First-principles data

step NH<sub>3</sub>* → NH<sub>2</sub>* + H* on p-cymene-precovered Ru(10-15) (0.6 p-cymene/nm²), 1.69 nm² cell, cymene: p-cymene by RPBE//rev-vdW-DF2 (remark: the barrier may be too high, as the path starts above the reactants' lowest state; the search may have missed a lower arrangement of the layer) -> E<sub>TS</sub> − E<sub>IS</sub>, with the adsorbed reactant as initial state 0.94 eV, E<sub>TS</sub> − E(separately adsorbed products) 1.51 eV